Formula, Space group, System, Theory, ¹¹B nuclear quadrupole coupling eQV_zz/h [MHz], net spin within the atom's Voronoi cell [electrons], Atomic p spin population ρp (PAW sphere) [electrons]
cubic BN, "F-43m, #216", "point defect N_i, charge +1, spin 1, about D2d symmetry, nucleus: B with 4 N at 1.55 to 1.56 Å, 6.04 Å from the atom with the most spin, mean of 8 alike", HSE, 0.06, 0.001, 0.001